{"compound": "adsorbed Pt cluster of size n = 2 on Co(0001)", "system": "most favorable stacked or standing-up configuration", "method": "RPBE", "r_min(Pt-Pt) within the cluster [Å]": 2.39, "d_min to surface Co [Å]": 2.43, "total Bader charge of the cluster [e]": -0.56, "net spin magnetisation of the cluster by Hirshfeld partitioning [μ_B]": 1.1, "E_adh, frozen free-cluster reference (positive = bound) [eV]": 3.31}
{"compound": "Pt4 cluster adsorbed on the bare (100) surface of distorted cubic TaN", "system": "lowest-energy flat-lying configuration", "method": "GGA-PBEsol", "remark": "a soft, vacancy-free slab, unlike the real crystal", "r_min(Pt-Pt) within the cluster [Å]": 2.58, "d_min to surface Ta [Å]": 2.56, "total Bader charge of the cluster [e]": -2.27, "net spin magnetisation of the cluster by Hirshfeld partitioning [μ_B]": 0.0, "E_adh, frozen free-cluster reference (positive = bound) [eV]": 13.83}
{"compound": "adsorbed Pt cluster of size n = 3 on Mo(110)", "system": "lowest-energy flat-lying configuration", "method": "r2SCAN+rVV10", "r_min(Pt-Pt) within the cluster [Å]": 2.74, "d_min to surface Mo [Å]": 2.50, "total Bader charge of the cluster [e]": -2.21, "net spin magnetisation of the cluster by Hirshfeld partitioning [μ_B]": 0.0, "E_adh, frozen free-cluster reference (positive = bound) [eV]": 15.50}
{"compound": "a 3-atom Pt cluster on Ru(0001)", "system": "lowest flat-lying form", "method": "r2SCAN+rVV10", "r_min(Pt-Pt) within the cluster [Å]": 2.60, "d_min to surface Ru [Å]": 2.51, "total Bader charge of the cluster [e]": -0.97, "net spin magnetisation of the cluster by Hirshfeld partitioning [μ_B]": 0.0, "E_adh, frozen free-cluster reference (positive = bound) [eV]": 12.01}
{"compound": "adsorbed Pt cluster of size n = 2 on W(110)", "system": "lowest-energy flat-lying configuration", "method": "r2SCAN+rVV10", "r_min(Pt-Pt) within the cluster [Å]": 2.88, "d_min to surface W [Å]": 2.52, "total Bader charge of the cluster [e]": -1.55, "net spin magnetisation of the cluster by Hirshfeld partitioning [μ_B]": 0.0, "E_adh, frozen free-cluster reference (positive = bound) [eV]": 11.70}